r2SCAN run on Ba2CuO2Br in #166 finished: magnetic moment per atom = 0.0 μ_B/atom
PBE run on ThPa3 in Pm-3m finished: magnetic moment per atom = 0.0 μ_B/atom
PBEsol run on NaSrBi2O6 in #26 finished: magnetic moment per atom = 0.0 μ_B/atom
r2SCAN+rVV10 run on Ba2SbH in #166 finished: magnetic moment per atom = 0.0 μ_B/atom